DFT results

bare Co(0001), surface Co atom (bonded to 9 Co, and to Cl and Ta of the adsorbate; 0.1 Å above the adsorbate-free surface's top heavy atom) beside the adsorbed product of the step TaCl5 → TaCl4* + Cl*, coverage 1.19 per nm² by RPBE ΔSCF on r2SCAN+rVV10 geometries (remark: its lab check passed, but had no case like this; the product may have lower forms; about the mean of a spin-split line) -> ΔBE(Co 2p3/2) vs. the substrate peak -0.17 eV